Au2GeO3 (Cc) was studied in HSE06, where its calculated smallest valence-to-conduction band gap at the same k-point equals 1.740 eV.
Within PBE0, Pb3SSe2 (P-3m1) is found to have a calculated smallest valence-to-conduction band gap at the same k-point of 1.242 eV.